Computed values

crystal, symmetry, system, theory, remark, result
YAG garnet, -, Pb-on-Y substitution, r²SCAN with HSE06 band edges, this method missed its lab check, "maximum stable charge state, q_max 1 e; minimum stable charge q_min -1 e"
MgZnO₂, "Pmc2₁, #26", "Re-on-Zn substitution, atomically ordered alloy", HSE06, a charge may not be stable, "maximum stable charge state, q_max 4 e"
Ga₃AlP₄, "P4̄3m, #215", "Co-on-Al substitution, atomically ordered alloy", r²SCAN with HSE06 band edges, this method missed its lab check, "maximum stable charge state, q_max 1 e"
InAlP₂, "P4̄m2, #115", K-on-Al substitution, DD-RSH-CAM, a further charge may be stable, "maximum stable charge state, q_max 1 e; minimum stable charge q_min -2 e"
zinc-blende aluminum phosphide, "F4̄3m, #216", Pd interstitial, HSE06, a lower state may be missing; a further charge may be stable; this method missed its lab check, "maximum stable charge state, q_max 1 e; minimum stable charge q_min 0.00 e"
ScAl7N8, Cm, "Er on Sc's site, an ordered alloy", DD-RSH-CAM, a charge may not be stable; a further charge may be stable, "maximum stable charge state, q_max 1 e"
HZO, "P1̄, #2", "F interstitial, atomically ordered alloy", HSE06, a lower state may be missing; the guest may have taken a host atom's site; a further charge may be stable; this method missed its lab check, "maximum stable charge state, q_max 3 e"
BiSbTe₃, "P2/m, #10", "Ba-on-Sb substitution, atomically ordered alloy", r²SCAN+rVV10 with HSE06 band edges, this method missed its lab check, "maximum stable charge state, q_max 0.00 e; minimum stable charge q_min -1 e"